Relaxed structures from a DFT study of Ti on Si's site at the perfect 60° dislocation in Si (Fd-3m)

They can include metastable forms and reference structures, such as a clean host or a free molecule. Learned potentials proposed many of the starting structures, and made any amorphous part.

The defect in the dipole's cell (Si575Ti), relaxed in r2SCAN:
576
Lattice="18.2425 -18.9558 -1.0481 21.6862 18.9558 0.6063 0 0 15.3992" pbc="T T T"
Si 23.836 -0.409 -0.158
Si 17.631 -2.764 -0.058
Si 25.976 0.438 -0.146
Si 19.808 -16.196 0
Si 15.424 -15.434 0.038
Si 22.097 -15.4 0.017
Si 15.481 -3.601 0.006
Si 22.113 -3.563 -0.027
Si 24.324 -2.745 0
Si 15.611 -13.085 0.117
Si 22.266 -13.032 0.067
Si 17.822 -12.254 0.078
Si 24.542 -12.27 0.111
Si 17.879 -9.894 0.099
Si 24.592 -9.875 0.11
Si 20.092 -9.088 0.079
Si 13.496 -6.839 0.139
Si 20.047 -6.724 0.05
Si 26.847 -6.651 0.132
Si 15.638 -5.955 0.084
Si 22.26 -5.928 0.053
Si 11.3 -3.183 0.14
Si 13.528 -9.159 0.166
Si 26.85 -9.077 0.172
Si 29.1 -5.761 0.197
Si 29.112 -3.304 0.156
Si 11.328 -9.894 0.329
Si 10.896 -0.934 0.329
Si 31.547 -2.633 0.36
Si 9.128 -6.151 0.47
Si 38.788 -0.422 0.506
Si 32.249 -0.329 0.474
Si 34.508 0.394 0.528
Si 6.914 -6.797 0.588
Si 9.145 -3.864 0.58
Si 4.992 -2.743 0.75
Si 34.872 2.741 0.678
Si 30.767 3.813 0.875
Si 33.002 6.755 0.864
Si 5.434 -0.408 0.965
Si 7.71 0.311 1.036
Si 1.138 0.417 0.966
Si 30.787 6.103 0.973
Si 8.399 2.62 1.133
Si 28.599 9.849 1.116
Si 10.846 3.288 1.345
Si 10.842 5.742 1.299
Si 26.455 6.773 1.278
Si 13.089 9.057 1.319
Si 26.407 9.102 1.274
Si 24.302 13.074 1.339
Si 29.065 0.852 1.357
Si 28.625 3.114 1.362
Si 17.681 5.91 1.436
Si 24.303 5.929 1.392
Si 13.096 6.631 1.364
Si 19.891 6.709 1.433
Si 19.839 9.073 1.4
Si 15.345 9.859 1.377
Si 22.05 9.878 1.371
Si 22.098 12.238 1.39
Si 15.392 12.254 1.374
Si 17.665 13.02 1.412
Si 24.458 15.425 1.412
Si 15.629 2.723 1.502
Si 17.837 3.545 1.523
Si 24.473 3.577 1.495
Si 17.831 15.389 1.46
Si 20.116 16.19 1.47
Si 22.322 2.744 1.551
Si 13.982 -0.459 1.676
Si 20.546 -0.416 1.738
Si 16.121 0.386 1.669
Si 27.161 -0.32 1.825
Si 22.722 0.402 1.754
Si 16.485 -16.233 1.945
Si 18.73 -15.399 1.931
Si 18.76 -3.57 1.883
Si 14.38 -2.81 1.926
Si 20.946 -2.764 1.876
Si 18.913 -13.039 1.993
Si 21.155 -12.24 1.992
Si 21.211 -9.873 2.004
Si 16.789 -9.099 2.031
Si 23.451 -9.085 2.024
Si 16.736 -6.746 2.009
Si 23.417 -6.707 1.991
Si 18.921 -5.93 1.968
Si 25.652 -5.894 2.033
Si 12.367 -3.909 2.044
Si 25.543 -3.512 1.959
Si 27.783 -2.628 2.018
Si 14.566 -12.263 2.057
Si 14.605 -9.927 2.087
Si 27.974 -9.923 2.116
Si 30.233 -6.623 2.144
Si 12.435 -6.191 2.117
Si 32.524 -5.885 2.25
Si 10.233 -9.165 2.293
Si 32.647 -3.499 2.287
Si 34.992 -2.761 2.348
Si 31.224 0.689 2.327
Si 10.229 -6.865 2.358
Si 35.511 -0.43 2.443
Si 5.868 -5.966 2.536
Si 8.129 -2.953 2.541
Si 37.772 0.381 2.455
Si 5.942 -3.638 2.639
Si 31.753 2.938 2.745
Si 33.952 3.614 2.657
Si 10.851 -0.898 2.775
Si 34.046 5.943 2.76
Si 2.183 -0.389 2.891
Si 4.474 0.409 2.932
Si 29.712 6.825 2.949
Si 8.571 -0.67 2.955
Si 4.943 2.746 2.991
Si 29.695 9.128 3.02
Si 7.294 3.466 3.059
Si 7.415 5.857 3.093
Si 27.544 6.056 3.214
Si 9.707 6.596 3.2
Si 11.964 9.899 3.226
Si 25.315 9.926 3.192
Si 25.348 12.256 3.239
Si 12.157 2.623 3.328
Si 14.29 5.874 3.311
Si 16.525 6.688 3.349
Si 23.194 6.728 3.312
Si 16.485 9.069 3.311
Si 23.14 9.082 3.287
Si 18.723 9.859 3.324
Si 18.774 12.228 3.333
Si 21.014 13.031 3.325
Si 25.559 2.795 3.447
Si 14.407 3.492 3.393
Si 27.636 3.736 3.359
Si 21.011 5.916 3.363
Si 21.189 15.393 3.384
Si 23.43 16.23 3.362
Si 12.696 0.304 3.505
Si 19.002 2.747 3.47
Si 21.183 3.558 3.456
Si 17.229 -0.424 3.637
Si 19.393 0.4 3.635
Si 23.91 -0.397 3.713
Si 26.067 0.481 3.734
Si 22.11 -3.559 3.824
Si 17.64 -2.768 3.799
Si 19.798 -16.193 3.851
Si 15.459 -15.432 3.894
Si 22.087 -15.394 3.866
Si 22.26 -13.029 3.917
Si 17.831 -12.252 3.93
Si 20.096 -9.087 3.929
Si 20.048 -6.722 3.898
Si 15.641 -5.957 3.94
Si 22.262 -5.926 3.902
Si 15.493 -3.602 3.852
Si 11.226 -2.998 3.854
Si 24.325 -2.744 3.852
Si 15.621 -13.078 3.963
Si 24.538 -12.268 3.959
Si 17.883 -9.892 3.95
Si 24.588 -9.876 3.959
Si 13.541 -9.183 4.046
Si 26.846 -9.08 4.021
Si 13.513 -6.872 4.044
Si 26.84 -6.655 3.98
Si 29.092 -5.769 4.041
Si 29.087 -3.319 3.994
Si 11.335 -9.905 4.185
Si 31.516 -2.651 4.198
Si 32.097 -0.323 4.249
Si 9.139 -6.094 4.311
Si 34.425 0.403 4.34
Si 6.924 -6.751 4.433
Si 9.14 -3.796 4.407
Si 38.806 -0.428 4.367
Si 34.922 2.733 4.549
Si 5.017 -2.745 4.612
Si 30.809 3.786 4.749
Si 33.012 6.742 4.723
Si 1.13 0.42 4.815
Si 30.798 6.085 4.837
Si 5.533 -0.42 4.853
Si 7.879 0.29 4.972
Si 8.43 2.626 4.992
Si 28.6 9.897 4.966
Si 26.418 6.879 5.094
Si 26.391 9.186 5.105
Si 10.859 3.296 5.203
Si 10.848 5.746 5.154
Si 24.297 5.951 5.236
Si 13.1 6.633 5.216
Si 13.091 9.058 5.171
Si 19.84 9.073 5.25
Si 15.348 9.855 5.229
Si 22.051 9.881 5.219
Si 15.397 12.247 5.228
Si 22.099 12.242 5.24
Si 24.307 13.076 5.185
Si 28.729 2.972 5.274
Si 24.441 3.597 5.349
Si 17.68 5.907 5.289
Si 19.892 6.708 5.284
Si 17.669 13.015 5.263
Si 17.838 15.381 5.312
Si 24.472 15.428 5.267
Si 20.119 16.186 5.321
Si 15.63 2.726 5.355
Si 22.302 2.756 5.401
Si 17.85 3.541 5.382
Si 13.854 -0.5 5.501
Si 16.023 0.378 5.507
Si 20.551 -0.414 5.575
Si 22.71 0.413 5.577
Si 18.765 -3.571 5.739
Si 20.948 -2.762 5.728
Si 27.248 -0.327 5.71
Si 16.487 -16.232 5.813
Si 18.733 -15.402 5.794
Si 18.912 -13.041 5.85
Si 21.155 -12.242 5.847
Si 23.415 -6.707 5.842
Si 18.93 -5.93 5.82
Si 12.298 -3.735 5.809
Si 25.543 -3.511 5.809
Si 14.386 -2.809 5.765
Si 14.588 -12.275 5.915
Si 14.626 -9.949 5.949
Si 21.21 -9.873 5.857
Si 16.797 -9.096 5.884
Si 23.451 -9.087 5.876
Si 16.747 -6.741 5.861
Si 12.39 -6.06 5.934
Si 25.651 -5.894 5.884
Si 27.792 -2.645 5.872
Si 27.974 -9.919 5.966
Si 30.232 -6.619 5.992
Si 10.242 -9.14 6.133
Si 32.523 -5.88 6.094
Si 32.646 -3.492 6.129
Si 10.224 -6.838 6.198
Si 34.99 -2.76 6.191
Si 31.374 0.654 6.239
Si 35.47 -0.423 6.261
Si 37.752 0.384 6.29
Si 5.884 -5.948 6.395
Si 8.191 -2.946 6.415
Si 29.094 0.891 6.401
Si 5.986 -3.619 6.505
Si 34.003 3.624 6.522
Si 31.82 2.941 6.613
Si 34.068 5.951 6.619
Si 2.166 -0.392 6.727
Si 4.436 0.417 6.744
Si 4.94 2.75 6.832
Si 29.712 6.859 6.786
Si 8.773 -0.722 6.913
Si 7.292 3.479 6.899
Si 7.413 5.866 6.939
Si 29.702 9.159 6.858
Si 27.574 3.917 7.032
Si 27.503 6.199 7.01
Si 9.706 6.603 7.049
Si 25.313 9.954 7.049
Si 23.144 9.095 7.139
Si 11.964 9.902 7.076
Si 25.357 12.281 7.094
Si 12.158 2.594 7.184
Si 14.401 3.483 7.244
Si 14.287 5.868 7.163
Si 21.02 5.922 7.216
Si 16.522 6.685 7.2
Si 23.2 6.74 7.163
Si 16.484 9.065 7.162
Si 18.722 9.857 7.175
Si 18.774 12.225 7.186
Si 21.012 13.028 7.176
Si 21.184 15.388 7.235
Si 23.421 16.225 7.207
Si 19.03 2.754 7.336
Si 25.584 2.801 7.26
Si 21.222 3.566 7.333
Si 12.76 0.28 7.429
Si 17.234 -0.414 7.459
Si 23.831 -0.397 7.54
Si 19.413 0.405 7.475
Si 25.968 0.45 7.535
Si 17.636 -2.758 7.645
Si 19.809 -16.199 7.707
Si 22.097 -15.401 7.72
Si 15.485 -3.594 7.709
Si 22.113 -3.557 7.675
Si 24.322 -2.735 7.699
Si 15.451 -15.436 7.768
Si 15.618 -13.085 7.831
Si 22.266 -13.033 7.769
Si 17.827 -12.252 7.786
Si 24.542 -12.271 7.812
Si 17.881 -9.892 7.805
Si 24.591 -9.875 7.811
Si 20.094 -9.086 7.782
Si 13.502 -6.831 7.84
Si 20.048 -6.722 7.753
Si 26.844 -6.648 7.83
Si 15.644 -5.948 7.785
Si 22.261 -5.924 7.754
Si 29.104 -3.309 7.846
Si 11.304 -3.175 7.841
Si 13.538 -9.149 7.867
Si 26.848 -9.076 7.873
Si 29.099 -5.763 7.893
Si 11.339 -9.878 8.03
Si 10.897 -0.927 8.03
Si 31.542 -2.642 8.051
Si 9.133 -6.136 8.174
Si 38.789 -0.424 8.217
Si 32.222 -0.335 8.157
Si 34.493 0.393 8.22
Si 6.917 -6.771 8.29
Si 9.148 -3.851 8.282
Si 4.992 -2.744 8.45
Si 34.91 2.731 8.434
Si 30.816 3.848 8.57
Si 33.019 6.772 8.566
Si 5.435 -0.408 8.665
Si 7.711 0.31 8.736
Si 1.14 0.413 8.673
Si 30.803 6.137 8.675
Si 8.397 2.62 8.832
Si 28.601 9.882 8.821
Si 29.049 0.948 8.853
Si 28.638 3.209 8.915
Si 26.408 6.907 8.947
Si 10.844 3.289 9.044
Si 10.841 5.742 8.999
Si 13.09 9.057 9.019
Si 26.385 9.205 8.963
Si 24.303 13.073 9.043
Si 17.683 5.912 9.138
Si 24.306 5.962 9.09
Si 13.096 6.631 9.064
Si 19.893 6.712 9.134
Si 19.84 9.075 9.1
Si 15.346 9.858 9.077
Si 22.05 9.882 9.072
Si 22.098 12.241 9.091
Si 15.394 12.252 9.076
Si 17.668 13.019 9.113
Si 24.458 15.424 9.114
Si 15.633 2.726 9.203
Si 17.843 3.547 9.226
Si 24.568 3.617 9.214
Si 17.833 15.387 9.164
Si 20.118 16.188 9.173
Si 22.396 2.774 9.28
Si 13.983 -0.455 9.379
Si 20.571 -0.398 9.448
Si 16.122 0.389 9.372
Si 27.214 -0.287 9.473
Si 22.755 0.428 9.465
Si 18.738 -15.398 9.643
Si 18.768 -3.561 9.587
Si 14.383 -2.805 9.628
Si 20.956 -2.749 9.579
Si 16.496 -16.236 9.67
Si 18.918 -13.038 9.698
Si 21.159 -12.237 9.695
Si 21.216 -9.868 9.706
Si 16.785 -9.099 9.735
Si 23.456 -9.077 9.726
Si 16.738 -6.745 9.712
Si 23.425 -6.695 9.69
Si 18.924 -5.924 9.67
Si 25.659 -5.877 9.733
Si 12.371 -3.901 9.745
Si 25.557 -3.487 9.656
Si 27.802 -2.606 9.709
Si 14.55 -12.269 9.763
Si 14.598 -9.932 9.792
Si 27.974 -9.922 9.816
Si 30.233 -6.624 9.841
Si 12.442 -6.182 9.818
Si 32.522 -5.883 9.948
Si 10.247 -9.142 9.993
Si 32.643 -3.495 9.985
Si 34.987 -2.761 10.048
Si 31.167 0.722 9.964
Si 10.239 -6.847 10.061
Si 35.48 -0.427 10.15
Si 5.867 -5.961 10.243
Si 8.128 -2.95 10.243
Si 37.754 0.382 10.159
Si 5.941 -3.634 10.343
Si 33.889 3.607 10.372
Si 10.849 -0.896 10.476
Si 31.666 2.948 10.493
Si 34.027 5.931 10.469
Si 2.187 -0.395 10.597
Si 4.476 0.407 10.634
Si 8.57 -0.668 10.657
Si 4.946 2.744 10.692
Si 29.743 6.877 10.652
Si 29.713 9.17 10.721
Si 7.295 3.465 10.759
Si 7.417 5.856 10.794
Si 27.53 6.251 10.848
Si 27.806 4.001 10.904
Si 9.707 6.597 10.9
Si 11.964 9.899 10.925
Si 25.312 9.937 10.919
Si 12.154 2.624 11.025
Si 14.289 5.875 11.01
Si 16.524 6.69 11.049
Si 23.196 6.734 11.018
Si 16.485 9.069 11.012
Si 23.14 9.088 10.991
Si 18.723 9.859 11.026
Si 18.776 12.227 11.035
Si 25.347 12.264 10.954
Si 21.015 13.03 11.028
Si 14.403 3.493 11.09
Si 21.014 5.92 11.065
Si 21.19 15.391 11.087
Si 23.433 16.224 11.067
Si 12.694 0.305 11.205
Si 19.013 2.748 11.169
Si 25.697 2.88 11.195
Si 21.199 3.563 11.157
Si 17.231 -0.427 11.338
Si 19.397 0.4 11.337
Si 23.974 -0.34 11.425
Si 26.172 0.513 11.429
Si 22.137 -3.528 11.525
Si 17.635 -2.773 11.5
Si 19.809 -16.194 11.556
Si 15.429 -15.432 11.598
Si 22.094 -15.393 11.568
Si 22.265 -13.027 11.617
Si 17.827 -12.25 11.63
Si 20.1 -9.077 11.628
Si 20.059 -6.708 11.598
Si 15.626 -5.975 11.641
Si 22.277 -5.903 11.601
Si 15.487 -3.614 11.553
Si 11.224 -2.998 11.555
Si 24.362 -2.704 11.557
Si 15.613 -13.078 11.664
Si 24.541 -12.266 11.659
Si 17.885 -9.887 11.65
Si 24.591 -9.873 11.658
Si 13.5 -9.224 11.746
Si 26.848 -9.075 11.72
Si 13.494 -6.902 11.744
Si 26.843 -6.649 11.679
Si 29.095 -5.768 11.739
Si 29.104 -3.319 11.678
Si 11.285 -9.975 11.881
Si 31.51 -2.638 11.892
Si 32.012 -0.292 11.931
Si 9.138 -6.095 12.013
Si 34.366 0.413 12.036
Si 6.924 -6.754 12.138
Si 9.138 -3.797 12.108
Si 38.798 -0.429 12.065
Si 5.017 -2.746 12.316
Si 34.876 2.742 12.258
Si 30.307 3.553 12.386
Si 32.907 6.651 12.417
Si 1.127 0.42 12.514
Si 30.686 5.891 12.511
Si 5.535 -0.421 12.555
Si 7.88 0.289 12.674
Ti 27.938 2.338 12.689
Si 8.431 2.626 12.693
Si 28.602 9.894 12.674
Si 26.437 6.853 12.829
Si 26.398 9.167 12.825
Si 10.859 3.296 12.902
Si 10.848 5.746 12.853
Si 24.307 5.947 12.935
Si 13.1 6.634 12.915
Si 13.09 9.059 12.87
Si 15.346 9.858 12.928
Si 22.051 9.878 12.925
Si 22.1 12.24 12.944
Si 15.394 12.25 12.928
Si 24.309 13.067 12.903
Si 15.622 2.722 13.048
Si 17.679 5.907 12.988
Si 19.891 6.707 12.986
Si 19.839 9.072 12.952
Si 17.667 13.015 12.963
Si 17.834 15.381 13.012
Si 24.474 15.422 12.976
Si 20.116 16.185 13.021
Si 22.315 2.762 13.1
Si 17.84 3.539 13.072
Si 24.468 3.593 13.07
Si 13.849 -0.506 13.199
Si 16.017 0.373 13.204
Si 20.567 -0.412 13.27
Si 22.73 0.423 13.282
Si 18.768 -3.571 13.436
Si 20.953 -2.759 13.427
Si 16.482 -16.23 13.502
Si 18.73 -15.399 13.487
Si 18.913 -13.039 13.545
Si 21.157 -12.238 13.544
Si 23.425 -6.695 13.541
Si 18.929 -5.93 13.518
Si 12.292 -3.747 13.507
Si 25.569 -3.488 13.511
Si 14.379 -2.817 13.463
Si 27.331 -0.312 13.47
Si 14.562 -12.281 13.607
Si 14.614 -9.957 13.645
Si 21.215 -9.868 13.555
Si 16.788 -9.099 13.58
Si 23.456 -9.079 13.574
Si 16.744 -6.745 13.559
Si 12.381 -6.075 13.632
Si 25.664 -5.88 13.587
Si 27.835 -2.638 13.562
Si 27.975 -9.918 13.665
Si 30.232 -6.616 13.693
Si 10.225 -9.168 13.829
Si 32.52 -5.871 13.793
Si 32.64 -3.479 13.827
Si 10.216 -6.861 13.895
Si 34.985 -2.755 13.888
Si 35.448 -0.416 13.947
Si 37.737 0.386 13.982
Si 31.375 0.658 13.977
Si 5.884 -5.955 14.1
Si 8.189 -2.949 14.117
Si 5.985 -3.625 14.208
Si 31.639 2.969 14.225
Si 33.867 3.629 14.188
Si 34.036 5.943 14.306
Si 2.166 -0.39 14.424
Si 4.436 0.419 14.443
Si 29.143 0.933 14.391
Si 4.945 2.75 14.532
Si 29.696 6.8 14.466
Si 8.772 -0.725 14.615
Si 7.296 3.48 14.6
Si 7.416 5.867 14.638
Si 29.693 9.108 14.553
Si 27.522 6.046 14.712
Si 9.707 6.603 14.749
Si 27.704 3.73 14.751
Si 23.147 9.083 14.84
Si 11.964 9.904 14.775
Si 25.328 9.916 14.775
Si 25.364 12.253 14.808
Si 12.156 2.591 14.883
Si 14.399 3.481 14.942
Si 14.286 5.867 14.862
Si 21.019 5.917 14.916
Si 16.52 6.684 14.899
Si 23.205 6.728 14.867
Si 16.482 9.064 14.861
Si 18.719 9.856 14.875
Si 18.772 12.224 14.885
Si 21.01 13.027 14.877
Si 21.182 15.387 14.934
Si 23.418 16.228 14.908
Si 19.006 2.747 15.021
Si 25.601 2.794 14.982
Si 21.19 3.558 15.014
Si 12.758 0.276 15.127
Si 17.229 -0.421 15.151
Si 19.407 0.4 15.164
